Computed values

When ordered AgTe0.5S1.5 [Cmc2_1] is calculated with r2SCAN+SOC, the r2SCAN gap with the coupling is 1.59 eV.

We ran r2SCAN+U on BaCoNb2O8 (barium cobalt niobium oxide) [P-1] and found that its Neel temperature is 2.9 K, its mean field temperature is 5.7 K, its Curie Weiss temperature is 3.0 K, its magnon bandwidth is 5.2 meV, its fastest magnon speed is 1.1 km/s and its slowest magnon speed is 0.15 km/s.

When Na2CuSe2 [Cmc21] is calculated with DFT-r2SCAN, the states at the Fermi level is 0.71 per eV per atom.

We ran DFT-r2SCAN on TiWB (titanium tungsten boride) [Cmcm] and found that its bulk modulus is 251 GPa.